When the oxidative addition reaction MoI4 + N2H4 → Mo(NH2)2I4 in the gas phase is calculated with ωB97X-D3(BJ) (remark: spin-contaminated), the transition-state entropy at 298 K and 1 bar (relative to the separated reactants, singlet path, step 1 of 2) is -171.0 J/(mol K) and the zero-point contribution to the transition-state enthalpy (relative to the separated reactants, singlet path, step 1 of 2) is 8.0 kJ/mol.
When the gas-phase reaction CoCp(CO) + Si(OH)3(Si(OH)3) → Co(Si(OH)3)2Cp(CO) (second reactant: a molecular model of an oxygen vacancy, which is an Si-Si bond; surface modeled: silica) is calculated with ωB97X-D3(BJ) (ωB97X-V for some structures) (remark: another of the model's groups binds in the highest saddle, which may lie too low), the transition-state entropy at 298 K and 1 bar (relative to the separated reactants, triplet path, step 1 of 2) is -206.9 J/(mol K) and the zero-point contribution to the transition-state enthalpy (relative to the separated reactants, triplet path, step 1 of 2) is 3.6 kJ/mol.
When the silyl-transfer reaction IrCl(CO)3 + SiHCl3 → Ir(SiCl3)(CO)3 + HCl in the gas phase is calculated with ωB97X-D3(BJ), the transition-state entropy at 298 K and 1 bar (relative to the separated reactants, singlet path, step 1 of 2) is -185.1 J/(mol K) and the zero-point contribution to the transition-state enthalpy (relative to the separated reactants, singlet path, step 1 of 2) is -0.6 kJ/mol.